DFT results

Task: estimate the DFT (PBE) result for a neutral Pt vacancy defect (Vac_Pt) in C15 Pt2Na (Fd-3m) (24-atom supercell) (remark: doubtful).
Answer: average DOS within approximately ±0.4 eV of the Fermi level 0.466 states/eV per atom

Task: estimate the DFT (PBE) result for the platinum gold germanide PtAuGe8 (C222) (remark: doubtful).
Answer: average DOS within approximately ±0.4 eV of the Fermi level 0.353 states/eV per atom

Task: estimate the r2SCAN meta-GGA result for intermetallic Ti2Ag (I4/mmm) (+2% biaxial strain in the (001) plane).
Answer: average DOS within approximately ±0.4 eV of the Fermi level 0.618 states/eV per atom

Q: What does DFT (PBE) give for Y incorporated on the Ta sublattice (Y_Ta) in a sheet of tantalum(IV) selenide (14.3% Y substitution)?
A: The average DOS within approximately ±0.4 eV of the Fermi level is 0.512 states/eV per atom.

Q: What does PBE+D3(BJ) give for Cl incorporated on the S sublattice (Cl_S) (site 1 of 2) in Pt4S2Se3Te3 (P3m1) (25% Cl substitution)?
A: The average DOS within approximately ±0.4 eV of the Fermi level is 0.370 states/eV per atom.

Task: estimate the rev-vdW-DF2 result for Bi substituting for Hf in a sheet of HfTiS2Se2 (25% Bi).
Answer: average DOS within approximately ±0.4 eV of the Fermi level 0.169 states/eV per atom

Q: What does DFT (PBE) give for C substituting for B in AlB2-type YB2 (P6/mmm) (6.25% C)?
A: The average DOS within approximately ±0.4 eV of the Fermi level is 0.310 states/eV per atom.

Q: What does r2SCAN meta-GGA give for Si incorporated on the C sublattice (Si_C) in MAX-phase Ti2CGe (12.5% Si substitution)?
A: The average DOS within approximately ±0.4 eV of the Fermi level is 0.415 states/eV per atom.

Q: What does SCAN give for spinel trinickel tetrasulfide?
A: The average DOS within approximately ±0.4 eV of the Fermi level is 0.509 states/eV per atom.

Task: estimate the DFT-LDA result for a neutral Mo vacancy in NbMoS4 (P-6m2) (24-atom cell).
Answer: average DOS within approximately ±0.4 eV of the Fermi level 0.715 states/eV per atom

Task: estimate the DFT (PBEsol) result for a neutral Ta vacancy defect (Vac_Ta) in WTaS2Se2 (P-6m2) (24-atom supercell) (remark: doubtful).
Answer: average DOS within approximately ±0.4 eV of the Fermi level 0.219 states/eV per atom

Q: What does AM05 give for As incorporated on the C sublattice (As_C) (site 3 of 5) in MoSi4C5 (P3m1) (substitution level 1/20)?
A: The average DOS within approximately ±0.4 eV of the Fermi level is 0.184 states/eV per atom.